PBEsol on HSE06 geometries predicts that a Mg substitutional on Si neighboring a Si-on-C antisite defect in 4H-silicon carbide (4H polytype, charge -1, spin 1/2, on the quasi-cubic site of C and the quasi-cubic site of Si, about C3v symmetry, nucleus: C with 4 Si at 1.88 to 1.89 Å, 4.26 Å from the atom with the most spin, mean of 3 alike) has an isotropic ¹³C hyperfine coupling a of 4.43 MHz, an axial ¹³C hyperfine coupling b (A∥ = a + 2b) of -0.18 MHz and a net spin on the atom (in its Voronoi cell) of 0.002 electrons. PBEsol on HSE06 geometries predicts that substitutional Ga in cubic diamond (carbon) (charge +1, spin 1, about C3v symmetry, nucleus: C with 4 C at 1.53 to 1.54 Å, 3.73 Å from the atom with the most spin, mean of 6 alike) (remark: probably depends on the cell's size) has an isotropic ¹³C hyperfine coupling a of 0.83 MHz, an axial ¹³C hyperfine coupling b (A∥ = a + 2b) of 0.85 MHz and a net spin on the atom (in its Voronoi cell) of 0.012 electrons.